Calculated properties

[r²SCAN] Hf5CuSn3 [P63/mcm], interstitial O: binding energy Eb of one inserted O atom = 3.00 eV, change in cell volume induced by one extra oxygen atom = 13.2 Å^3, change in total magnetic moment of the cell on adding one O atom = 0.00 μ_B
[r²SCAN] Be2 Nb3 [P4/mbm, no. 127], O interstitial: binding energy Eb of one inserted O atom = 4.44 eV, change in cell volume induced by one extra oxygen atom = 6.3 Å^3, change in total magnetic moment of the cell on adding one O atom = 0.00 μ_B
[r²SCAN] Hf2In [P63/mmc], interstitial O: binding energy Eb of one inserted O atom = 4.13 eV, change in cell volume induced by one extra oxygen atom = 9.5 Å^3, change in total magnetic moment of the cell on adding one O atom = 0.00 μ_B
[r²SCAN] Cs18Ti4O17 [P-1], interstitial O: binding energy Eb of one inserted O atom = 1.18 eV, change in cell volume induced by one extra oxygen atom = 12.1 Å^3, change in total magnetic moment of the cell on adding one O atom = 0.00 μ_B
[r²SCAN] As1 Nb3 [Pm-3n, no. 223], O interstitial (remark: in a cell of 16 atoms): binding energy Eb of one inserted O atom = 2.28 eV, change in cell volume induced by one extra oxygen atom = 12.7 Å^3
[r²SCAN] Ru1 Ta3 [Pm-3n, no. 223], O interstitial: binding energy Eb of one inserted O atom = 1.83 eV, change in cell volume induced by one extra oxygen atom = 7.8 Å^3, change in total magnetic moment of the cell on adding one O atom = 0.00 μ_B
[r²SCAN] A15 Nb3Ir, O interstitial: binding energy Eb of one inserted O atom = 1.94 eV, change in cell volume induced by one extra oxygen atom = 9.6 Å^3, change in total magnetic moment of the cell on adding one O atom = 0.00 μ_B
[r²SCAN+rVV10] Bi12 Nb1 O20 [I23, no. 197], interstitial O: binding energy Eb of one inserted O atom = 3.63 eV, change in cell volume induced by one extra oxygen atom = 9.6 Å^3, change in total magnetic moment of the cell on adding one O atom = 0.00 μ_B
[r²SCAN] Re1 Si2 Ta5 [P-4m2, no. 115], O interstitial (remark: sensitive to the k-mesh): binding energy Eb of one inserted O atom = 1.35 eV
[r²SCAN] Nb3 Ni1 [Pm-3n, no. 223], O interstitial (remark: in a cell of 16 atoms): binding energy Eb of one inserted O atom = 2.66 eV, change in cell volume induced by one extra oxygen atom = 8.0 Å^3
[GGA-PBEsol] Ge1 Zr2 [I4/mcm, no. 140], O interstitial: binding energy Eb of one inserted O atom = 4.27 eV, change in cell volume induced by one extra oxygen atom = 8.7 Å^3, change in total magnetic moment of the cell on adding one O atom = 0.00 μ_B
[r²SCAN] Nb3 Os1 W1 [R-3m, no. 166], O interstitial: binding energy Eb of one inserted O atom = 1.53 eV, change in cell volume induced by one extra oxygen atom = 8.8 Å^3, change in total magnetic moment of the cell on adding one O atom = 0.00 μ_B
[r²SCAN] Sn1 Zr2 [P-62m, no. 189], O interstitial: binding energy Eb of one inserted O atom = 4.63 eV, change in cell volume induced by one extra oxygen atom = 5.1 Å^3, change in total magnetic moment of the cell on adding one O atom = 0.00 μ_B
[r²SCAN] Nb5Si3 [I4/mcm], interstitial O: binding energy Eb of one inserted O atom = 2.72 eV, change in cell volume induced by one extra oxygen atom = 6.5 Å^3, change in total magnetic moment of the cell on adding one O atom = 0.00 μ_B
[r²SCAN+rVV10] Nb2 O10 Sr5 [C2, no. 5], interstitial O: binding energy Eb of one inserted O atom = 0.73 eV, change in cell volume induced by one extra oxygen atom = 1.9 Å^3, change in total magnetic moment of the cell on adding one O atom = 0.00 μ_B